| compound | space group | system | functional | result |
|---|---|---|---|---|
| Ti3Te | I-4 | (100) surface, ending in Ti over Te | r2SCAN meta-GGA | out-of-plane displacement of outer titanium atoms (positive away from the slab centre) -0.43 Å |
| tetragonal Ca5Bi3O (100) surface | I4/mcm | Ca2Bi-terminated, with CaBiO beneath | r²SCAN+rVV10 | out-of-plane displacement of outer calcium atoms (positive away from the slab centre) -0.15 Å; out-of-plane displacement of outer bismuth atoms (positive away from the slab centre) 0.16 Å |
| monoclinic C8H12Li2N2O13 (10-1) surface | P21/m | O-terminated, with 2 H beneath | r²SCAN+rVV10 | out-of-plane displacement of outer oxygen atoms (positive away from the slab centre) -0.44 Å |
| omega-Zr (10-11) surface | - | Zr-terminated, with Zr and Zr beneath | r2SCAN meta-GGA | out-of-plane displacement of outer zirconium atoms (positive away from the slab centre) -0.05 Å |
| tetragonal ZrVO4 (101) surface | I41/a | ZrO-terminated, with O beneath | r²SCAN+U | out-of-plane displacement of outer zirconium atoms (positive away from the slab centre) -0.45 Å; out-of-plane displacement of outer oxygen atoms (positive away from the slab centre) 0.16 Å |
| Mg8ZnGa2 | C2/m | (001) surface, ending in Mg over Ga | r2SCAN meta-GGA | out-of-plane displacement of outer magnesium atoms (positive away from the slab centre) -0.56 Å |
| hexagonal Zr5NiSb3 (0001) surface | P63/mcm | terminated by half a plane of Zr2Ni, with Zr3Sb3 beneath | r2SCAN meta-GGA | out-of-plane displacement of outer zirconium atoms (positive away from the slab centre) -0.16 Å; out-of-plane displacement of outer nickel atoms (positive away from the slab centre) -0.49 Å |
| CaCu2Ge2 | I4/mmm | (101) surface, ending in half a plane of Ca over Cu | r2SCAN meta-GGA | out-of-plane displacement of outer calcium atoms (positive away from the slab centre) -0.32 Å |
| trigonal Li5In4 (10-10) surface | P-3m1 | Li2In-terminated, with LiIn2 beneath | r2SCAN meta-GGA | out-of-plane displacement of outer indium atoms (positive away from the slab centre) -0.19 Å |
| tetragonal CeMg (001) surface | P4/mmm | terminated by half a plane of Mg, with Ce beneath | r2SCAN meta-GGA | out-of-plane displacement of outer magnesium atoms (positive away from the slab centre) 0.02 Å |
| monoclinic SrGa2O4 (100) surface | P21/c | terminated by half a plane of O, with half a plane of Sr, half a plane of O and O beneath | r2SCAN meta-GGA | out-of-plane displacement of outer oxygen atoms (positive away from the slab centre) -0.06 Å |
| monoclinic Rb4Fe2O5 (010) surface | C2/c | Rb-terminated, with Rb and 2 O beneath | r²SCAN+U | out-of-plane displacement of outer rubidium atoms (positive away from the slab centre) -0.40 Å |